First-principles data

Crystal	Symmetry	System	Method	Result
Ta2O5	I41/amd	temperature: 300	r2SCAN	share of the lattice thermal conductivity that is tunnelling between modes at 300 K by the Boltzmann equation in r2SCAN 12 %; share of the heat-carrying phonons' scattering that is by four-phonon collisions at 300 K by the Boltzmann equation in r2SCAN 13 %
monoclinic TbCuS₂	P2₁/c	-	Boltzmann equation in r2SCAN	share of the lattice thermal conductivity that is tunnelling between modes at 300 K by the Boltzmann equation in r2SCAN 12 %; mean lattice thermal conductivity in r2SCAN at 300 K 2.06 W/(m K); ratio of the best direction's lattice thermal conductivity to the worst's at 300 K by the Boltzmann equation in r2SCAN 1.23; lattice thermal conductivity in its worst direction at 300 K by the Boltzmann equation in r2SCAN 1.88 W/(m K); mean width of the phonons, as a share of their frequency, at 300 K by the Boltzmann equation in r2SCAN 4.1 %
NbBO4	I41/amd	-	Boltzmann equation in r2SCAN	share of the lattice thermal conductivity that is tunnelling between modes at 300 K by the Boltzmann equation in r2SCAN 1 %; mean lattice thermal conductivity at 300 K by the Boltzmann equation in r2SCAN 38.28 W/(m K); ratio of the best direction's lattice thermal conductivity to the worst's at 300 K by the Boltzmann equation in r2SCAN 1.33; lattice thermal conductivity in its worst direction at 300 K by the Boltzmann equation in r2SCAN 34.53 W/(m K); mean width of the phonons, as a share of their frequency, at 300 K by the Boltzmann equation in r2SCAN 0.7 %; lattice thermal conductivity in r2SCAN at 300 K in grains of 20 nm 9.7 W/(m K)